1. layered hexagonal (held flat) Al0.67Sc0.33N with P on 8.33% of the anion sites, stress-free, one quasi-random Al32Sc16P4N44 cell: r²SCAN (remark: not checked against measurements) energy relative to the wurtzite phase 201.1 meV per formula unit
2. zinc blende Al0.67Sc0.33N with Ga on 25% of the cation sites, stress-free, one quasi-random Al20Sc16Ga12N48 cell: r2SCAN+rVV10 (remark: not checked against measurements) energy relative to the wurtzite phase 85.7 meV per formula unit
3. ZB AlN containing 25% zinc and 25% silicon (cation basis), stress-free, one quasi-random Al24Zn12Si12N48 cell: r2SCAN+rVV10 (remark: not checked against measurements) energy relative to the wurtzite phase 13.2 meV per formula unit
4. layered hexagonal (held flat) GaN with Ca on 8.33% of the cation sites and Zr on 8.33% of the cation sites, stress-free, one quasi-random Ga40Ca4Zr4N48 cell: r²SCAN (remark: not checked against measurements) energy relative to the wurtzite phase 348.3 meV per formula unit
5. ZB AlN containing 12.5% magnesium and 12.5% zirconium (cation basis), stress-free, one quasi-random Al36Mg6Zr6N48 cell: r²SCAN (remark: not checked against measurements) energy relative to the wurtzite phase 55.6 meV per formula unit
6. ZB GaN containing 16.7% zinc and 16.7% titanium (cation basis), stress-free, one quasi-random Ga32Zn8Ti8N48 cell: LDA (remark: not checked against measurements) energy relative to the wurtzite phase -3.4 meV per formula unit
7. B1-phase ZnO with Sr occupying 8.33% of cation sites, stress-free, one quasi-random Zn44Sr4O48 cell: PBEsol (remark: the same calculation in r2SCAN+rVV10 missed its lab check) energy relative to the wurtzite phase 205.7 meV per formula unit
8. zinc blende Ga0.75Sc0.25N with Gd on 4.17% of the cation sites, stress-free, one quasi-random Ga34Sc12Gd2N48 cell: LDA (remark: not checked against measurements) energy relative to the wurtzite phase 58.9 meV per formula unit
9. Lu-substituted GaN in the layered hexagonal phase, kept flat, with Lu at 25% cation-site occupancy, stress-free, one quasi-random Ga36Lu12N48 cell: HSE06 on r2SCAN+rVV10 geometries (remark: not checked against measurements) energy relative to the wurtzite phase 305.9 meV per formula unit
10. zinc blende Al0.83Sc0.17N with Gd on 2.08% of the cation sites, stress-free, one quasi-random Al39Sc8GdN48 cell: r2SCAN+rVV10 (remark: not checked against measurements) energy relative to the wurtzite phase 75.6 meV per formula unit
11. B-substituted Al0.67Sc0.33N in the layered hexagonal phase, kept flat, with B at 12.5% cation-site occupancy, stress-free, one quasi-random Al26Sc16B6N48 cell: LDA (remark: not checked against measurements) energy relative to the wurtzite phase 181.7 meV per formula unit
12. ZB GaN containing 8.33% calcium and 8.33% titanium (cation basis), stress-free, one quasi-random Ga40Ca4Ti4N48 cell: PBEsol (remark: not checked against measurements) energy relative to the wurtzite phase 11.3 meV per formula unit
13. zinc blende Al0.75Sc0.25N with Zr on 18.8% of the cation sites and compensating vacancies on 6.25% of the cation sites, stress-free, one quasi-random Al24Sc12Zr9N48 cell: HSE06 on r2SCAN+rVV10 geometries (remark: not checked against measurements) energy relative to the wurtzite phase 160.9 meV per formula unit
14. B1-phase Zn0.67Mg0.33O with Be occupying 8.33% of cation sites, stress-free, one quasi-random Zn28Mg16Be4O48 cell: LDA (remark: the same calculation in r2SCAN+rVV10 missed its lab check) energy relative to the wurtzite phase 103.8 meV per formula unit
15. B1-phase Zn0.67Mg0.33O with Be occupying 16.7% of cation sites, stress-free, one quasi-random Zn24Mg16Be8O48 cell: LDA (remark: the same calculation in r2SCAN+rVV10 missed its lab check) energy relative to the wurtzite phase 139.7 meV per formula unit
16. ZB ZnO containing 25% sodium and 25% gallium (cation basis), stress-free, one quasi-random Zn24Na12Ga12O48 cell: PBEsol (remark: not checked against measurements) energy relative to the wurtzite phase 28.1 meV per formula unit